Simulation summary

Q: What does DFT (PBE) give for the (11-20) surface of alpha-NiS (P63/mmc) (5.1 Å film)?
A: The density of states within about 0.4 eV of the Fermi level is 0.764 states/eV per atom.

Q: What does DFT (PBE) give for O substituting for N (next to 4 Hf, 1 Ti and 1 Zr) in Hf2ZrTi2N5 (I4/mmm) (20% O)?
A: The density of states within about 0.4 eV of the Fermi level is 0.366 states/eV per atom.

Q: What does DFT (PBEsol) give for As2 Ga5 P2 Sb1 (I-4m2)?
A: The elastic constant C13 is 50.54 GPa, the elastic constant C33 is 110.4 GPa, the elastic constant C44 is 53.18 GPa, the Poisson's ratio (Hill average) is 0.247, the Vickers hardness (empirical estimate) is 6.507 GPa and the longitudinal speed of sound in a polycrystal is 5.066 km/s.

Task: estimate the HSE06 hybrid DFT result for C1 Ge2 Si7 (Cm) (remark: doubtful: the step to a band edge, which was taken from another method's bands, may not hold here).
Answer: calculated band gap 0.00 eV

Task: estimate the DFT (PBE) result for Pb2GeSiO8 (Pmmm) (remark: doubtful: it includes the strain energy of another functional's geometry).
Answer: formation energy -1.19 eV/atom

Q: What does PET-OMAD-S (machine-learned potential) give for C3 Ge1 Si2 Sn2 (R3m)?
A: The elastic constant C11 is 232.9 GPa, the elastic constant C12 is 80.10 GPa, the elastic constant C13 is 24.25 GPa, the elastic constant C33 is 136.8 GPa, the elastic constant C44 is -66.17 GPa and the highest zone-centre vibration of the computed cell is 811.5 cm⁻¹.

Q: What does PBE+D3(BJ) give for As1 Ge5 P5 Si1 (Cm)?
A: The mean spacing of the layers is 6.084 Å.

Task: estimate the rev-vdW-DF2 result for a neutral Se vacancy in 2H-WSSe (P63mc) (24-atom cell, from the pure elements).
Answer: formation energy 2.86 eV

Q: What does MACE-MPA-0 (machine-learned potential) give for a substitutional Mg impurity at the In site in CuAu-type InGaP2 (1 in 8)?
A: The substitution energy is -0.69 eV.

Q: What does DFT (PBEsol) give for Mo1 W2 (I4/mmm)?
A: The density of states within about 0.4 eV of the Fermi level is 0.560 states/eV per atom.

Task: estimate the DFT (PBEsol) result for a substitutional Si impurity at the Al site in γ-TiAl (P4/mmm) (1 in 16).
Answer: substitution energy -0.57 eV

Task: estimate the DFT (PBE) result for the (100) surface of O2 S1 Te1 Zr2 (P21) (11.6 Å film).
Answer: ionization potential 5.22 eV